Computed values

We ran PET-MAD-S 1.6 (machine-learned potential) on Sn2GeSi2 (R-3m) (-0.8% biaxial strain in the (0001) plane) and found that its lowest optical phonon at the zone centre (negative if imaginary) is 31.46 cm⁻¹. We ran DFT (r2SCAN) on Mg<sub>4</sub>Se<sub>3</sub>Te (Cm, no. 8) and found that its highest zone-centre vibration of the computed cell is 308.9 cm⁻¹. We ran DFT (LDA) on TlRb<sub>2</sub>AsO<sub>4</sub> (Imm2, no. 44) and found that its formation energy is -1.60 eV per atom. When beta-HfBaP<sub>2</sub>O<sub>8</sub> is calculated with DFT-PBEsol, the bulk modulus is 72 GPa.